Calculated properties

In the lab, Nd2Zr2O7 (Fd-3m) shows a density of 6270 kg/m³.
Q: What does r²SCAN give for Nd2Zr2O7 (Fd-3m)?
A: The density is 6.30 g/cm^3 and the decomposition energy ΔEd (compound minus competing phases) is -27 meV atom⁻¹.

Task: estimate the HSE06 result for Cu₂AlSe₃ (#9).
Answer: density 5.03 g/cm^3 and decomposition energy ΔEd (compound minus competing phases) 51 meV atom⁻¹

When SnO2 (P42/mnm) is measured, the density is 7 g/cm³ (cassiterite, synthetic) and the cohesive energy is 1381.1 kJ/mol (standard enthalpy of atomisation at 298 K).
Task: estimate the r2SCAN+rVV10 result for tetragonal rutile SnO₂.
Answer: density 6.95 g/cm^3, decomposition energy ΔEd (compound minus competing phases) -548 meV atom⁻¹ and atomization energy per atom 5.01 eV per atom

Q: What does r2SCAN+rVV10 give for TbS₂ (#14)?
A: The density is 6.16 g/cm^3 and the decomposition energy ΔEd (compound minus competing phases) is -25 meV atom⁻¹.